Simulation summary

We ran r²SCAN+rVV10 on IrPdCuAl in F-43m and found that its volume is 13.2 Å³ per atom.

We ran HISS on SrAg2PbS4 in I-42m, #121 (ε_[100] = +1.5%, uniaxial) (remark: doubtful: the cells may differ in a second way, such as a distortion that only some of them made, so their differences needn't come from the stated change) and found that its density of states within about 0.2 eV of the Fermi level is 0.463 states/eV per atom, its energy relative to the unstrained cell is 4.237 meV/atom and its uniaxial stress, positive in tension is 0.969 GPa.